InGaZnO4 (amorphous, low density, 5.53 g/cm³), Zn atom (bonded to 4 O; 2.91 Å from the defect) at interstitial H (charge -1; as H on metal; nearest metals Zn at 1.6 Å, Zn at 1.7 Å, Zn at 2.9 Å, Zn at 3.1 Å and In at 3.3 Å) / r2SCAN meta-GGA (remark: such values missed their lab check; a learned potential made the glass; usually not the lowest form at this charge) / C_Q(⁶⁷Zn) 22.4 MHz / EFG asymmetry parameter η 0.32
amorphous In-Ga-Zn oxide (In:Ga:Zn = 4:2:3), Zn atom (bonded to 5 O; 2.64 Å from the defect) at interstitial H (charge +1; as a hydroxyl; nearest metals Zn at 2.3 Å, In at 2.6 Å, In at 2.6 Å, Zn at 2.6 Å and In at 3.0 Å) / HSE06 on r²SCAN geometries (remark: such values missed their lab check; a learned potential made the glass; the structure isn't a minimum in HSE06; includes a lasting rearrangement of the glass) / C_Q(⁶⁷Zn) 24.1 MHz
a-InGaZnO (In:Ga:Zn = 2:1:1), Zn atom (bonded to 4 O at 1.88 to 2.02 Å), defect-free, quenched sample 5 / r²SCAN with semicore states (remark: such values missed their lab check; a learned potential made the glass) / C_Q(⁶⁷Zn) 16.8 MHz
a-InGaZnO (In:Ga:Zn = 1:3:6), Zn atom (bonded to 4 O; 3.28 Å from the defect) at interstitial H (charge -1; as H on metal; nearest metals Ga at 1.6 Å, Zn at 2.0 Å, Zn at 2.1 Å, Zn at 3.2 Å and Zn at 3.3 Å) / r2SCAN meta-GGA (remark: such values missed their lab check; a learned potential made the glass; usually not the lowest form at this charge) / C_Q(⁶⁷Zn) 18.7 MHz / EFG asymmetry parameter η 0.37
amorphous ternary oxide containing indium and zinc in a mole ratio of 1 to 5, Zn atom (neighbours O at 1.95, 1.99 and 2.01 Å; H at 1.63 Å; nearest metal Zn at 2.81 Å; 1.63 Å from the defect) at an O vacancy holding one H (charge -1; as H on metal; the missing O was bonded to 4 Zn; nearest metals Zn at 1.8 Å, Zn at 1.9 Å, Zn at 2.2 Å, Zn at 2.8 Å and Zn at 3.4 Å) / LAK on r²SCAN geometries (remark: such values missed their lab check; a learned potential made the glass; it may ionize in a larger cell; metals trap two of the electrons, and in HSE06 such forms are almost never as stable as charge +1) / C_Q(⁶⁷Zn) -14.4 MHz / EFG asymmetry parameter η 0.45
amorphous ternary oxide containing indium and zinc in a mole ratio of 1 to 3, Zn atom (bonded to 4 O; 2.64 Å from the defect) at an O vacancy (charge +2; the missing O was bonded to 4 Zn; nearest metals Zn at 2.4 Å, Zn at 2.5 Å, Zn at 2.6 Å, Zn at 2.6 Å and Zn at 3.3 Å) / r2SCAN meta-GGA (remark: such values missed their lab check; a learned potential made the glass; includes a lasting rearrangement of the glass; the sign means little, as η is near 1) / C_Q(⁶⁷Zn) -22.5 MHz / EFG asymmetry parameter η 0.90
amorphous In-Ga-Zn oxide (In:Ga:Zn = 1:3:2), Zn atom (bonded to 4 O at 1.88 to 2.07 Å), defect-free, quenched sample 1 / r²SCAN with semicore states (remark: such values missed their lab check; a learned potential made the glass) / C_Q(⁶⁷Zn) -22.3 MHz
a-InGaZnO (In:Ga:Zn = 5:1:6), Zn atom (bonded to 5 O; 3.40 Å from the defect) at interstitial H (charge +1; as a hydroxyl; nearest metals Zn at 2.6 Å, Ga at 2.7 Å, Zn at 2.8 Å, Zn at 2.8 Å and In at 2.9 Å) / r2SCAN meta-GGA (remark: such values missed their lab check; a learned potential made the glass) / C_Q(⁶⁷Zn) 9.1 MHz / EFG asymmetry parameter η 0.86
amorphous ternary oxide containing gallium and zinc in a mole ratio of 1 to 1, Zn atom (bonded to 4 O; 2.90 Å from the defect) at an O vacancy holding one H (charge -1; as H on metal; the missing O was bonded to 2 Ga and 2 Zn; nearest metals Ga at 1.5 Å, Ga at 1.6 Å, Zn at 1.9 Å, Zn at 2.4 Å and Zn at 2.9 Å) / HSE06 on r²SCAN geometries (remark: such values missed their lab check; a learned potential made the glass; metals trap two of the electrons, and in HSE06 such forms are almost never as stable as charge +1) / C_Q(⁶⁷Zn) 23.2 MHz
amorphous In-Ga-Zn oxide (In:Ga:Zn = 1:1:2), Zn atom (neighbours O at 1.93, 1.94, 1.97 and 2.07 Å; nearest metal Zn at 2.87 Å; 2.25 Å from the defect) at interstitial H (charge +1; as a hydroxyl; nearest metals Zn at 2.2 Å, Zn at 2.5 Å, Zn at 2.5 Å, In at 2.7 Å and Zn at 3.1 Å) / r2SCAN meta-GGA (remark: such values missed their lab check; a learned potential made the glass) / C_Q(⁶⁷Zn) 14.7 MHz / EFG asymmetry parameter η 0.64
a-InGaZnO (In:Ga:Zn = 2:1:3), Zn atom (bonded to 4 O; 3.81 Å from the defect) at an O vacancy holding one H (charge +1; as H on metal; the missing O was bonded to 1 In, 2 Ga and 1 Zn; nearest metals Ga at 1.8 Å, Zn at 2.0 Å, Ga at 2.3 Å, In at 2.6 Å and In at 3.3 Å) / HSE06 on r²SCAN geometries (remark: such values missed their lab check; a learned potential made the glass) / C_Q(⁶⁷Zn) 17.7 MHz
a-InGaZnO (In:Ga:Zn = 5:1:3), Zn atom (bonded to 3 O and 1 H; to 4 O without the defect; 1.66 Å from the defect) at interstitial H (charge -1; as H on metal; nearest metals Zn at 1.6 Å, Zn at 1.7 Å, Zn at 2.9 Å, In at 2.9 Å and Ga at 3.0 Å) / HSE06 on r²SCAN geometries (remark: such values missed their lab check; a learned potential made the glass; usually not the lowest form at this charge; the sign means little, as η is near 1) / C_Q(⁶⁷Zn) -17.5 MHz
amorphous Ga-Zn oxide (Ga:Zn = 1:5), Zn atom (bonded to 4 O at 1.96 to 2.10 Å), defect-free, quenched sample 1 / LAK on r²SCAN geometries (remark: such values missed their lab check; a learned potential made the glass) / C_Q(⁶⁷Zn) 26.9 MHz
amorphous ternary oxide containing gallium and zinc in a mole ratio of 1 to 2, Zn atom (bonded to 3 O; to 4 O without the defect; 2.01 Å from the defect) at an O vacancy (charge 0; the missing O was bonded to 1 Ga and 2 Zn; nearest metals Ga at 1.5 Å, Zn at 1.6 Å, Zn at 2.0 Å, Ga at 3.1 Å and Zn at 3.6 Å) / r2SCAN meta-GGA (remark: such values missed their lab check; a learned potential made the glass) / C_Q(⁶⁷Zn) 28.4 MHz / EFG asymmetry parameter η 0.45
amorphous ternary oxide containing indium and zinc in a mole ratio of 1 to 1, Zn atom (bonded to 4 O at 1.93 to 2.01 Å) (the lower in coupling of 2 such), defect-free, quenched sample 2 / r²SCAN with semicore states (remark: such values missed their lab check; a learned potential made the glass) / C_Q(⁶⁷Zn) 12.8 MHz
a-InGaZnO (In:Ga:Zn = 1:1:4), Zn atom (bonded to 4 O at 1.95 to 2.08 Å), defect-free, quenched sample 1 / r²SCAN with semicore states (remark: such values missed their lab check; a learned potential made the glass) / C_Q(⁶⁷Zn) 20.2 MHz
amorphous Ga-Zn oxide (Ga:Zn = 2:1), Zn atom (bonded to 4 O; 3.94 Å from the defect) at an O vacancy (charge 0; the missing O was bonded to 2 Ga and 2 Zn; nearest metals Ga at 1.4 Å, Ga at 1.6 Å, Zn at 2.1 Å, Zn at 2.6 Å and Ga at 3.4 Å) / r2SCAN meta-GGA (remark: such values missed their lab check; a learned potential made the glass) / C_Q(⁶⁷Zn) 8.7 MHz / EFG asymmetry parameter η 0.63
amorphous In-Ga-Zn oxide (In:Ga:Zn = 2:2:1), Zn atom (bonded to 5 O at 1.98 to 2.27 Å), defect-free, quenched sample 4 / r2SCAN meta-GGA (remark: such values missed their lab check; a learned potential made the glass) / C_Q(⁶⁷Zn) -16.7 MHz / EFG asymmetry parameter η 0.49
amorphous In-Ga-Zn oxide (In:Ga:Zn = 2:1:2), Zn atom (with a share of the trapped electrons; neighbours O at 1.96, 1.99 and 2.30 Å; nearest metal Zn at 2.42 Å; 3.77 Å from the defect) at interstitial H (charge -1; as a hydroxyl; nearest metals Zn at 2.6 Å, In at 2.7 Å, In at 2.7 Å, In at 2.8 Å and Zn at 3.0 Å) / LAK on r²SCAN geometries (remark: such values missed their lab check; a learned potential made the glass; metals trap two of the electrons, and in HSE06 such forms are almost never as stable as charge +1; includes a lasting rearrangement of the glass) / C_Q(⁶⁷Zn) 29.2 MHz / EFG asymmetry parameter η 0.45
amorphous In-Zn oxide (In:Zn = 2:1), Zn atom (bonded to 5 O at 1.93 to 2.30 Å), defect-free, quenched sample 1 / r²SCAN with semicore states (remark: such values missed their lab check; a learned potential made the glass) / C_Q(⁶⁷Zn) 24.2 MHz